DFT results

At the optB88-vdW//rev-vdW-DF2 level, the reaction N2O* → N2* + O* on Ru(0001) precovered with 1.9 chd per nm² (1.59 nm² cell, chd: 1,3-cyclohexadiene) (remark: the same calculation in rev-vdW-DF2 missed its lab check on clean surfaces' barriers) shows an activation energy from the adsorbed reactant of 0.11 eV, a reverse Ea relative to isolated adsorbed products of 2.99 eV and an apparent activation energy relative to the gas-phase reactant of -1.42 eV. According to r2SCAN+rVV10//rev-vdW-DF2, the reaction CH3CH2CH* → CH3CH2C* + H* on Ir(100) (remark: the same calculation in rev-vdW-DF2 missed its lab check) has an activation energy from the adsorbed reactant of 0.10 eV.